Calculations on MoVIr2 (space group P4/mmm, tetragonal) with DFT (PBEsol) yield a Θ_D (elastic) of 436.9 K.
Calculations on Hf2TaNbC4 (space group Pmm2, orthorhombic) with r2SCAN meta-GGA yield a mean atomic volume of 11.8 Å3/atom.
With PBEsol+DMFT, we obtain for vanadium(V) sulfide (space group C2/c, monoclinic) a largest paramagnetic-state d-shell local moment at long times of 1.955 Bohr magnetons and a max. d-shell μ_inst of 2.421 Bohr magnetons.
Calculations on Nb6CN2 (space group P-31m) with MS-PBEl yield a near-Fermi-level density of states (DOS, window half-width ≈ 0.2 eV) of 0.354 states/eV per atom.